| compound | space group | theory | lowest optical phonon at the zone centre (negative if imaginary) [cm⁻¹] | mean electronic relative permittivity | long-wavelength refractive index (mean over directions) |
|---|---|---|---|---|---|
| monoclinic MgGa4O7 | C2/c | GGA-PBEsol | 54.33 | 3.506 | 1.872 |